DFT results

| formula | system | method | remark | result |
|---|---|---|---|---|
| non-crystalline SiO2 with 4.1 surface OH groups per square nanometer | reaction O-H* + SiMe3(NEt2) → O-SiMe3* + HNEt2 (SiMe3(NEt2) = (diethylamino)trimethylsilane), supercell area 1.45 nm², p_gas = 10 Pa | transition-state theory on r²SCAN+rVV10 | not checked against measurements; one patch of a glass that a learned potential made; the reference surface relaxed to a lower form; the slab has a lower form | Ea for desorption of the gaseous product (Arrhenius, 250 °C) 0.43 eV; log10 A (s⁻¹) for desorption of the gaseous product at 250 °C 16.6; base-10 logarithm of the product desorption rate constant in s⁻¹ at 250 °C 12.5 |
| amorphous Si3N4 functionalized with fluorine at 4.3 atoms/nm² and NH at 4.3 groups/nm² | reaction N-H* + Hf(NMe2)4 → N-Hf(NMe2)3* + HNMe2 (Hf(NMe2)4 = tetrakis(dimethylamido)hafnium), supercell area 1.16 nm², p_gas = 10 Pa | transition-state theory on r²SCAN+rVV10 | not checked against measurements; its edge-sharing tetrahedra may be unusually reactive; one patch of a glass that a learned potential made; the slab has a lower form; with estimated vibrations | Ea for desorption of the gaseous product (Arrhenius, 250 °C) 0.87 eV; log10 A (s⁻¹) for desorption of the gaseous product at 250 °C 17.5; base-10 logarithm of the product desorption rate constant in s⁻¹ at 250 °C 9.1 |
| non-crystalline HfO2 with 6.7 surface OH groups per square nanometer | reaction O-H* + SiPh(OMe)3 → O-SiPh(OMe)2* + MeOH (SiPh(OMe)3 = trimethoxy(phenyl)silane), supercell area 1.19 nm², p_gas = 10 Pa | transition-state theory on optB88-vdW//r²SCAN+rVV10 | not checked against measurements; one patch of a glass that a learned potential made | Ea for desorption of the gaseous product (Arrhenius, 250 °C) 0.56 eV; base-10 logarithm of the product desorption rate constant in s⁻¹ at 250 °C 11.1 |
| non-crystalline Al2O3 with 7.2 surface OH groups per square nanometer | reaction [C6H5S]* + MoO2Cl2 → Cl* + [C6H5S]MoO2Cl at a full inhibitor layer of benzenethiol (bound by PhSH + OH* → C6H5S* + H2O; 2.7 per nm²), supercell area 1.11 nm², p_gas = 10 Pa | transition-state theory on r²SCAN+rVV10 | not checked against measurements; one patch of a glass that a learned potential made; the slab has a lower form; with estimated vibrations | Ea for desorption of the gaseous product (Arrhenius, 400 °C) 1.07 eV; log10 A (s⁻¹) for desorption of the gaseous product at 400 °C 18.3; base-10 logarithm of the product desorption rate constant in s⁻¹ at 400 °C 10.3 |